Computed values

| Crystal | Space group | Theory | Mean atoms-in-molecules (AIM) charge on Mn [e] | Mean atoms-in-molecules (AIM) charge on Co [e] |
|---|---|---|---|---|
| Mn3Co | I4/mmm | DFT-r2SCAN | 0.19 | -0.56 |